Simulation summary

crystal, symmetry, system, method, calculated band gap [eV]
Ba2Sr2Ti2Te7Se, P1, at 2 GPa, HSE, 1.42
orthorhombic perovskite BiInO3, Pna21, -, PBEsol0, 4.82
ScSeO, Cmce, -, r²SCAN, 0.00
MgCu2SnSe4, I-4, -, HSE, 1.10